Simulation summary

| Crystal | Space group | Case | Theory | Remark | Net p spin on the atom (in its PAW sphere) [electrons] |
|---|---|---|---|---|---|
| rutile (TiO2) | - | O vacancy (V_O), charge 0, spin 1, about C1 symmetry, nucleus: O with 3 Ti at 1.75 to 2.03 Å, 7.2 Å from the atom with the most spin | HSE06 | - | -0.009 |
| wurtzite GaN | - | Fe-S pair (Fe_Ga–S_N), charge +1, spin 5/2, about C3v symmetry, nucleus: N with 4 Ga at 1.96 to 1.98 Å, 2.79 Å from the atom with the most spin | HSE06 | - | 0.018 |
| bixbyite Y2O3 | - | Ge-Zr pair (Ge_Y–Zr_Y), charge +1, spin 1/2, on the Y site with 6 O at a mean 2.28 Å and the Y site with 6 O at a mean 2.28 Å, about C1 symmetry, nucleus: O with 1 Ge at 1.90 Å and 3 Y at 2.37 to 2.52 Å, 1.9 Å from the atom with the most spin | HSE06 | this charge is never the stable one | 0.097 |
| monoclinic HfO2 | - | La-Li pair (La_Hf–Li_i), charge +1, spin 1/2, about C1 symmetry, nucleus: O with 1 O at 2.13 Å and 4 Hf at 2.18 to 2.73 Å, with the most spin | HSE06 | - | 0.501 |
| rutile SnO2 | P42/mnm | Tc on Sn's site, charge +2, spin 1/2, about D2h symmetry, nucleus: O with 1 Tc at 1.89 Å and 2 Sn at 2.21 Å, 1.89 Å from the atom with the most spin, mean of 2 alike | HSE06 | - | -0.024 |
| Si2N2O | Cmc2_1 | B-N pair (B_Si–N_O), charge +1, spin 1/2, about C1 symmetry, nucleus: N with 3 Si at 1.66 to 1.75 Å, 2.99 Å from the atom with the most spin | HSE06 | - | 0.010 |
| monoclinic Ga2O3 | - | Mg-Zn pair (Mg_Ga–Zn_Ga), charge 0, spin 1, on the Ga site with 4 O at a mean 1.84 Å and the Ga site with 6 O at a mean 2.00 Å, about C1 symmetry, nucleus: O with 2 Ga at 1.90 to 2.06 Å and 1 Zn at 2.01 Å, 3.15 Å from the atom with the most spin | HSE06 | the ground state is unsure | 0.608 |
| HfZrO4 | Pc | F-Y pair (F_O–Y_Zr), polar orthorhombic phase, Hf and Zr in alternate (001) planes, charge +1, spin 1/2, on the O site with 1 Hf and 2 Zr at a mean 2.11 Å, about C1 symmetry, nucleus: O with 2 Hf at 2.05 to 2.29 Å and 1 Zr at 2.17 Å, 2.39 Å from the atom with the most spin | HSE06 | a lower, rearranged state exists | 0.223 |
| bixbyite In2O3 | - | Mg-N pair (Mg_In–N_O), charge +1, spin 1/2, on the In site with 6 O at a mean 2.19 Å, about C1 symmetry, nucleus: O with 4 In at 2.14 to 2.24 Å, 2.72 Å from the atom with the most spin | HSE06 | - | 0.029 |
| hexagonal La2O3 | - | substitutional Cr impurity at the La site (Cr_La), charge 0, spin 3/2, about Cs symmetry, nucleus: O with 1 Cr at 1.86 Å and 3 La at 2.37 to 2.39 Å, 1.86 Å from the atom with the most spin | HSE06 | - | 0.013 |
| HfSiO4 | I4_1/amd | N-P pair (N_O–P_Si), charge +1, spin 1/2, about Cs symmetry, nucleus: N with 1 P at 1.63 Å and 2 Hf at 2.24 to 2.32 Å, part of the defect and with the most spin | HSE06 | - | 0.532 |
| alpha-Al2O3 | R-3c | F on O's site next to Zn on Al's site, charge -1, spin 1/2, about C1 symmetry, nucleus: O with 4 Al at 1.86 to 1.98 Å, 3.17 Å from the atom with the most spin | HSE06 | this charge is never the stable one | 0.025 |